Crystal & Case & Functional & Remark & Result \\
\hline
gaseous SiH3Cl⁻ & doublet, anion of: chlorosilane & ωB97X-D3(BJ) & the ion is at best metastable & maximum Hirshfeld net spin (α − β) at any one hydrogen centre 0.11; Cl Hirshfeld spin population 0.19 \\
gaseous GeH3Br⁻ & doublet, anion of: bromogermane & ωB97X-D3(BJ) & - & maximum Hirshfeld net spin (α − β) at any one hydrogen centre 0.11; Br Hirshfeld spin population 0.24 \\